bare Cu(111) versus amorphous SiO2 with 4.1 OH per nm², initial uptake of tetrakis(tert-butoxo)hafnium after the inhibitor bis(dimethylamino)dimethylsilane (100 Pa; a full layer wherever it stays), precursor at 10 Pa / transition-state theory on r²SCAN+rVV10 (no better than guessing on published processes) (remark: this method missed its lab check on sticking probabilities; first steps on ideal surfaces, not a film's selectivity; one patch of a glass that a learned potential made; the limits are for a further step that takes 1 s or no time; the slab has a lower form; this approach missed its lab check on selectivity; uptake on SiO2 may be too high) / log10 uptake-rate ratio, Cu(111) over SiO2, at 350 °C (lower bound): 11.7 / orders of magnitude by which uptake on Cu(111) is faster than on SiO2 at 350 °C, upper limit: 15.4